First-principles data

compound; system; functional; remark; result
aqueous reaction of OH⁻ and N(CH3)4⁺ with Si(NHSiH3)2(OH)-NHSiH3 (a model cluster for Si3N4) that breaks the Si–N bond; with 3 extra water molecules treated explicitly, 1 mol L⁻¹ preassembled etchant, via an associative pathway; ωB97M-V/SMD//B3LYP-D4; "this method missed its lab check; the change with temperature is unreliable; ωB97M-V's Si-N barriers are far below those from measured etch rates"; "ΔG‡(80 °C, largest rise from reactants or any earlier minimum) 63.8 kJ mol⁻¹; log10(k_Eyring/s⁻¹) per bond at 80 °C with 1 mol/L pre-associated etchant 3.4"
aqueous-phase attack of the H2F3⁻ ion that cleaves the Si–N bond of Si(NHSiH3)2(OH)-NHSiH3 (a cluster representing silicon nitride); explicit solvation by 3 further H2O, 1 mol dm⁻³ etchant, by an associative mechanism; ωB97M-V/SMD//B3LYP-D4; "this method missed its lab check; the change with temperature is unreliable; ωB97M-V's Si-N barriers are far below those from measured etch rates"; "ΔG‡(80 °C, largest rise from reactants or any earlier minimum) 48.6 kJ mol⁻¹; per-bond log10 TST rate (rate in s⁻¹) for 1 M etchant at T = 80 °C 5.7"
attack of H3PO4(aq) that breaks the Si–N bond of SiF3-NHSiH3 (a cluster representing silicon nitride); explicit solvation by 3 further H2O, 1 mol dm⁻³ etchant, by an associative mechanism; ωB97M-V/SMD//B3LYP-D4; "this method missed its lab check; the change with temperature is unreliable; ωB97M-V's Si-N barriers are far below those from measured etch rates"; "ΔG‡(80 °C, largest rise from reactants or any earlier minimum) 42.1 kJ mol⁻¹; per-bond log10 TST rate (rate in s⁻¹) for 1 M etchant at T = 80 °C 6.6; ΔG‡(160 °C, largest rise from reactants or any earlier minimum) 57.3 kJ mol⁻¹; per-bond log10 TST rate (rate in s⁻¹) for 1 M etchant at T = 160 °C 6.1"
aqueous-phase Si–Ge bond scission in the SiGe cluster model SiH2(GeH3)-GeH3 by HO2⁻ without O–O cleavage in the anion; explicit solvation by 3 further H2O, 1 mol dm⁻³ etchant, by an associative mechanism; ωB97M-V/SMD//B3LYP-D4; "this method missed its lab check; the change with temperature is unreliable; ωB97M-V's barriers for Ge and SiGe are far above those from measured etch rates"; "ΔG‡(80 °C, largest rise from reactants or any earlier minimum) 45.5 kJ mol⁻¹; per-bond log10 TST rate (rate in s⁻¹) for 1 M etchant at T = 80 °C 6.1"
the aqueous cleavage of the Si-O bond of Si(C2H5)(OH)2-OSiH3 (a cluster model of a low-k film or a silane's monolayer) by water; 3 further explicit waters, in pure water, associative path; ωB97M-V/SMD//B3LYP-D4; "this method missed its lab check; the change with temperature is unreliable"; "ΔG‡(80 °C, largest rise from reactants or any earlier minimum) 122.0 kJ mol⁻¹; log10 of the Eyring rate constant per bond (s⁻¹) in pure water at 80 °C -5.2; ΔG‡(160 °C, largest rise from reactants or any earlier minimum) 138.4 kJ mol⁻¹; log10 of the Eyring rate constant per bond (s⁻¹) in pure water at 160 °C -3.7"
the aqueous cleavage of the Si-N bond of Si(NH2)3-NH2 (a cluster model of silicon nitride) by OH⁻ with N(CH3)4⁺; 3 further explicit waters, etchant at 1 mol/L, its parts already together, associative path; ωB97M-V/SMD//B3LYP-D4; "this method missed its lab check; the change with temperature is unreliable; ωB97M-V's Si-N barriers are far below those from measured etch rates"; "ΔG‡(80 °C, largest rise from reactants or any earlier minimum) 76.0 kJ mol⁻¹; log10(k_Eyring/s⁻¹) per bond at 80 °C with 1 mol/L pre-associated etchant 1.6"
aqueous In-N scission with HF as the etching species (In(OH)2(H2O)-NH2 cluster for InN); plus 3 explicit H2O, etchant conc. 1 M, route beginning with attachment of the incoming group to the metal; ωB97M-V/SMD//B3LYP-D4; "this method missed its lab check; the change with temperature is unreliable; the metal has fewer neighbors than in many solids, so may react far more easily than its film; the metal may hold too few waters; ωB97M-V's barriers on metals are below measured ones"; "ΔG‡(80 °C, largest rise from reactants or any earlier minimum) 50.3 kJ mol⁻¹; per-bond log10 TST rate (rate in s⁻¹) for 1 M etchant at T = 80 °C 5.4"
H3PO4-mediated Si–Ge bond hydrolysis in Si(GeH3)(OH)2–GeH3 (SiGe cluster model) in water; explicit solvation by 3 further H2O, 1 mol dm⁻³ etchant, by an associative mechanism; ωB97M-V/SMD//B3LYP-D4; "this method missed its lab check; the change with temperature is unreliable; ωB97M-V's barriers for Ge and SiGe are far above those from measured etch rates"; "ΔG‡(80 °C, largest rise from reactants or any earlier minimum) 98.3 kJ mol⁻¹; per-bond log10 TST rate (rate in s⁻¹) for 1 M etchant at T = 80 °C -1.7; ΔG‡(160 °C, largest rise from reactants or any earlier minimum) 116.3 kJ mol⁻¹; per-bond log10 TST rate (rate in s⁻¹) for 1 M etchant at T = 160 °C -1.1"
Ti-O bond-breaking reaction in wet etching of Ti silicate by aqueous HF (cluster model Ti(OH)3-OSi(OH)3); plus 3 explicit H2O, etchant conc. 1 M, route beginning with attachment of the incoming group to the metal; ωB97M-V/SMD//B3LYP-D4; "this method missed its lab check; the change with temperature is unreliable; the metal has fewer neighbors than in many solids, so may react far more easily than its film; the metal may hold too few waters; ωB97M-V's barriers on metals are below measured ones; forms with a further bridge, which can be much lower, were left out"; "ΔG‡(80 °C, largest rise from reactants or any earlier minimum) 35.8 kJ mol⁻¹; per-bond log10 TST rate (rate in s⁻¹) for 1 M etchant at T = 80 °C 7.6"
aqueous-phase hydrolysis of the Ge-Si linkage by H3O⁺ in the Ge(SiH3)(OH)2-SiH3 cluster representing SiGe; 3 extra explicit H2O, [etchant] = 1 M, direct route, no adduct; ωB97M-V/SMD//B3LYP-D4; "this method missed its lab check; the change with temperature is unreliable; probably too high, as the hydronium must stay beside the bond; ωB97M-V's barriers for Ge and SiGe are far above those from measured etch rates"; "ΔG‡(80 °C, largest rise from reactants or any earlier minimum) 205.7 kJ mol⁻¹; per-bond log10 TST rate (rate in s⁻¹) for 1 M etchant at T = 80 °C -17.6; ΔG‡(160 °C, largest rise from reactants or any earlier minimum) 223.2 kJ mol⁻¹; per-bond log10 TST rate (rate in s⁻¹) for 1 M etchant at T = 160 °C -14.0"
aqueous H2SO5 oxidation of the Si-C bond in a SiF3-CH3 cluster representing low-k SiCOH; stepwise oxidation by 1 molar preassociated etchant with 3 added explicit waters; ωB97M-V/SMD//B3LYP-D4; "this method missed its lab check; the change with temperature is unreliable; B3LYP-D4 and ωB97M-V disagree, so the saddle may be misplaced; probably too high, as this functional overestimates saddles with a long O-O bond"; "ΔG‡(80 °C, largest rise from reactants or any earlier minimum) 169.4 kJ mol⁻¹; log10(k_Eyring/s⁻¹) per bond at 80 °C with 1 mol/L pre-associated etchant -12.2; ΔG‡(130 °C, largest rise from reactants or any earlier minimum) 179.1 kJ mol⁻¹; log10(k_Eyring/s⁻¹) per bond at 130 °C with 1 mol/L pre-associated etchant -10.3"
oxidation of Si(SiH3)(OH)2-SiH3 (a cluster analogue of silicon) at its Si-Si linkage by H2O2 plus HF in aqueous media; stepwise oxidation by 1 molar preassociated etchant with 3 added explicit waters; ωB97M-V/SMD//B3LYP-D4; "this method missed its lab check; the change with temperature is unreliable"; "ΔG‡(80 °C, largest rise from reactants or any earlier minimum) 100.3 kJ mol⁻¹; log10(k_Eyring/s⁻¹) per bond at 80 °C with 1 mol/L pre-associated etchant -2.0"
Si–O bond-breaking step in the wet etching of SiO2 (modeled by the Si(OH)F2-OSiH3 cluster) by aqueous HF with H3PO4; with 3 extra water molecules treated explicitly, 1 mol L⁻¹ preassembled etchant, via an associative pathway; ωB97M-V/SMD//B3LYP-D4; "this method missed its lab check; the change with temperature is unreliable"; "ΔG‡(80 °C, largest rise from reactants or any earlier minimum) 57.6 kJ mol⁻¹; log10(k_Eyring/s⁻¹) per bond at 80 °C with 1 mol/L pre-associated etchant 4.3; ΔG‡(160 °C, largest rise from reactants or any earlier minimum) 74.4 kJ mol⁻¹; log10(k_Eyring/s⁻¹) per bond at 160 °C with 1 mol/L pre-associated etchant 4.0"
aqueous cleavage of the Si-F bond of Si(OSiH3)3-F (a cluster model of fluorinated SiO2) by NH3; explicit solvation by 3 further H2O, 1 mol dm⁻³ etchant, by an associative mechanism; ωB97M-V/SMD//B3LYP-D4; "this method missed its lab check; the change with temperature is unreliable"; "ΔG‡(80 °C, largest rise from reactants or any earlier minimum) 101.3 kJ mol⁻¹; per-bond log10 TST rate (rate in s⁻¹) for 1 M etchant at T = 80 °C -2.1"
reaction of water with Ge(GeH3)(OH)2-H (a cluster model for germanium) that breaks the Ge-H bond in aqueous solution; associative reaction in pure water with 3 more waters included explicitly; ωB97M-V/SMD//B3LYP-D4; "this method missed its lab check; the change with temperature is unreliable; ωB97M-V's barriers for Ge and SiGe are far above those from measured etch rates"; "ΔG‡(80 °C, largest rise from reactants or any earlier minimum) 157.8 kJ mol⁻¹; log10 of the Eyring rate constant per bond (s⁻¹) in pure water at 80 °C -10.5; ΔG‡(160 °C, largest rise from reactants or any earlier minimum) 171.9 kJ mol⁻¹; log10 of the Eyring rate constant per bond (s⁻¹) in pure water at 160 °C -7.8"
OH⁻-induced Si–Si bond breaking in water at a SiHF-Si edge position of the H-passivated Si10 cage mimicking Si(100); explicit solvation by 3 further H2O, 1 mol dm⁻³ etchant, by an associative mechanism; ωB97M-V/SMD//B3LYP-D4; "this method missed its lab check; the change with temperature is unreliable; rough, as its top isn't a saddle"; "ΔG‡(80 °C, largest rise from reactants or any earlier minimum) 48.2 kJ mol⁻¹; per-bond log10 TST rate (rate in s⁻¹) for 1 M etchant at T = 80 °C 5.7"
reaction of HF(aq) with the silicon nitride model cage Si4(NH)6 that breaks the Si–N bond of SiF-NH at one corner (remaining corners terminated with H); explicit solvation by 3 further H2O, 1 mol dm⁻³ etchant, by an associative mechanism; ωB97M-V/SMD//B3LYP-D4; "this method missed its lab check; the change with temperature is unreliable; ωB97M-V's Si-N barriers are far below those from measured etch rates"; "ΔG‡(80 °C, largest rise from reactants or any earlier minimum) 40.9 kJ mol⁻¹; per-bond log10 TST rate (rate in s⁻¹) for 1 M etchant at T = 80 °C 6.8"
the aqueous cleavage of the Si-N bond of Si(NHSiH3)(OH)2-NHSiH3 (a cluster model of silicon nitride) by H3PO4; 3 further explicit waters, etchant at 1 mol/L, associative path; ωB97M-V/SMD//B3LYP-D4; "this method missed its lab check; the change with temperature is unreliable; ωB97M-V's Si-N barriers are far below those from measured etch rates"; "ΔG‡(80 °C, largest rise from reactants or any earlier minimum) 55.5 kJ mol⁻¹; per-bond log10 TST rate (rate in s⁻¹) for 1 M etchant at T = 80 °C 4.7; ΔG‡(160 °C, largest rise from reactants or any earlier minimum) 74.0 kJ mol⁻¹; per-bond log10 TST rate (rate in s⁻¹) for 1 M etchant at T = 160 °C 4.0"
Si–Ge bond oxidation by peracetic acid in water (Si(SiH3)2(OH)–GeH3 cluster model of SiGe); 1 M etchant, +3 explicit H2O, multi-step oxidation; ωB97M-V/SMD//B3LYP-D4; "this method missed its lab check; the change with temperature is unreliable; ωB97M-V's barriers for Ge and SiGe are far above those from measured etch rates"; "ΔG‡(80 °C, largest rise from reactants or any earlier minimum) 99.4 kJ mol⁻¹; per-bond log10 TST rate (rate in s⁻¹) for 1 M etchant at T = 80 °C -1.8"
aqueous oxidation of the Si-H bond of Si-H on the dimer of a nine-atom cage cut from Si(100) and capped with H (a cluster model of silicon) by H2O2; 1 M etchant, +3 explicit H2O, multi-step oxidation; ωB97M-V/SMD//B3LYP-D4; "this method missed its lab check; the change with temperature is unreliable"; "ΔG‡(80 °C, largest rise from reactants or any earlier minimum) 149.3 kJ mol⁻¹; per-bond log10 TST rate (rate in s⁻¹) for 1 M etchant at T = 80 °C -9.2"
Si–C bond cleavage in the SiC or SiCO cluster model Si(CH2SiH3)2(OH)-CH2SiH3 by OH⁻ in aqueous solution; explicit solvation by 3 further H2O, 1 mol dm⁻³ etchant, by an associative mechanism; ωB97M-V/SMD//B3LYP-D4; "this method missed its lab check; the change with temperature is unreliable"; "ΔG‡(80 °C, largest rise from reactants or any earlier minimum) 126.0 kJ mol⁻¹; per-bond log10 TST rate (rate in s⁻¹) for 1 M etchant at T = 80 °C -5.8"
Si(GeH3)(SiH3)2-H + H2O (aqueous Si-H cleavage, SiGe cluster model); associative reaction in pure water with 3 more waters included explicitly; ωB97M-V/SMD//B3LYP-D4; "this method missed its lab check; the change with temperature is unreliable"; "ΔG‡(80 °C, largest rise from reactants or any earlier minimum) 150.6 kJ mol⁻¹; log10 of the Eyring rate constant per bond (s⁻¹) in pure water at 80 °C -9.4; ΔG‡(160 °C, largest rise from reactants or any earlier minimum) 164.1 kJ mol⁻¹; log10 of the Eyring rate constant per bond (s⁻¹) in pure water at 160 °C -6.8"
oxidation of the Ge–H bond in the SiGe cluster model GeH(SiH3)(OH)–H by HO2⁻ in water; 1 M etchant, +3 explicit H2O, multi-step oxidation; ωB97M-V/SMD//B3LYP-D4; "this method missed its lab check; the change with temperature is unreliable; probably too high, as this functional overestimates saddles with a long O-O bond; ωB97M-V's barriers for Ge and SiGe are far above those from measured etch rates"; "ΔG‡(80 °C, largest rise from reactants or any earlier minimum) 122.8 kJ mol⁻¹; per-bond log10 TST rate (rate in s⁻¹) for 1 M etchant at T = 80 °C -5.3"
aqueous cleavage of the Si-Si bond of Si(OH)3-SiH2BH3⁻ (a cluster model of boron-doped silicon) by HF; explicit solvation by 3 further H2O, 1 mol dm⁻³ etchant, by an associative mechanism; ωB97M-V/SMD//B3LYP-D4; "this method missed its lab check; the change with temperature is unreliable"; "ΔG‡(80 °C, largest rise from reactants or any earlier minimum) 183.4 kJ mol⁻¹; per-bond log10 TST rate (rate in s⁻¹) for 1 M etchant at T = 80 °C -14.3"